Simulation summary

r2SCAN+rVV10 predicts that the reaction ZnEt* → Zn* + Et* (further dissociation; following ZnEt2 → ZnEt* + Et*; the grafted Zn is bonded to one O of the surface) on bare wurtzite ZnO(10-10) (1.34 nm² cell) has a ZPE contribution to the activation energy of -0.06 eV and a zero-point energy correction to the reaction energy of -0.03 eV. rev-vdW-DF2 predicts that SiH<sub>2</sub>I<sub>2</sub>* ⟶ SiHI<sub>2</sub>* + H* on a 10.1 nm⁻² F-precovered, Si-terminated PtSi(011) surface (b < a < c) (periodic surface cell of 1.58 square nanometres) (remark: this method missed its lab check on clean surfaces' barriers; the surface itself rearranges; the layer rearranges into a lower form than its reference; an adsorbed state may be short-lived; it may split as it lands; the layer has a lower arrangement that the search missed; counts from the reactant's rearranged layer; the top may be too high, as its layer is in a higher form than the reactant's; may include a further rebuilding of the surface) has an activation energy from the adsorbed reactant of 0.30 eV. LAK on r2SCAN geometries predicts that an O atom (bonded to 3 In and 1 Zn; to 3 In and 2 Zn without the defect; 3.20 Å from the defect) at an O vacancy (charge 0; the missing O was bonded to 3 In and 2 Zn; nearest metals Zn at 1.6 Å, In at 1.9 Å, In at 2.4 Å, Zn at 2.4 Å and In at 2.7 Å) in amorphous In-Zn oxide (In:Zn = 1:2) (remark: such values missed their lab check; a learned potential made the glass; includes a lasting rearrangement of the glass) has an electric quadrupole coupling constant C_Q of the O-17 nucleus of 1.94 MHz. HSE06 gives the C-C pair (C<sub>N</sub>–C<sub>N</sub>) in hexagonal BN (at the measured lattice, charge +1, spin 1/2, about C2v symmetry, nucleus: B with 1 N at 1.42 Å and 2 C at 1.51 Å, 1.51 Å from the atom with the most spin) (remark: in a test radical the isotropic part was over 25% off the all-electron value) an isotropic ¹¹B hyperfine coupling constant of -17.3 MHz and a ¹¹B anisotropic hyperfine constant b (A∥ = a + 2b) of 2.81 MHz. RPBE//r2SCAN+rVV10 predicts that the removal of one surface atom as IrF3(g) on 15.7 F per nm² adsorbed on Ir(111) bearing a (2×2) quarter-monolayer of O in fcc hollows (in-plane supercell area: 1.02 nm2) (remark: not checked against measurements; a rebuilt layer, which a real surface needn't reach; an upper bound) has an E<sub>rem</sub>, lowest value among the sites found, any ligands sourced from the surface of 2.61 eV. r2SCAN+rVV10 gives (benzene)(1,3-cyclohexadiene)ruthenium adsorbed on bare θ-TaN(0001), ending in Ta (coverage 1.12 per nm², intact) (remark: this method missed its lab check; the program warned about an electronic state; partly dissociated, with a bond stretched by over 18%; the surface is metastable, as it has a lower form) an adsorption energy, negative when adsorption is favourable of -6.42 eV. r2SCAN gives a V_O carrying 2 extra H atoms near the interface of HfO<sub>2</sub>/SiO<sub>2</sub> on a Si<sub>0.75</sub>Ge<sub>0.25</sub>(001) substrate strained to Si (at a depth of 0.9 Å in a-SiO<sub>2</sub> from interface 1, its boundary with the upper Si<sub>0.75</sub>Ge<sub>0.25</sub>(001) surface) (remark: one site in one model; shallow levels aren't counted) an equilibrium defect charge state across the full band gap of Si<sub>0.75</sub>Ge<sub>0.25</sub> of 0.00 e. HSE06 gives the H-Sn pair (H<sub>i</sub>–Sn<sub>Ga</sub>) in zincblende GaAs (charge +1, spin 1/2, about C3v symmetry, nucleus: Ga with 4 As at 2.44 to 2.48 Å and 1 H at 2.74 Å, 4.1 Å from the atom with the most spin, mean of 3 alike) (remark: this charge is never the stable one; the isotropic part lacks core polarization) a principal value of A(⁶⁹Ga) closest to zero of 63.8 MHz, a ⁶⁹Ga A-tensor eigenvalue of intermediate magnitude of 63.9 MHz and a gallium-69 hyperfine parameter along the principal axis of strongest coupling of 73.4 MHz.